DFT results

Formula  System  Functional  Lowest Wiberg bond order from Zn to the ligand's amine N  Highest Wiberg bond order from Zn to the ligand's amine N  Lowest Zn–OH2 Wiberg bond index  Maximum zinc–water bond order (Wiberg)
[Zn(C2H8N2)(H2O)4]²⁺ dissolved in water  octahedral, singlet, ligand bound by 2 amine N; ligand, in any protonation state: ethylenediamine  ωB97M-V/SMD//B3LYP-D4 with no outer waters  0.15  0.16  0.09  0.10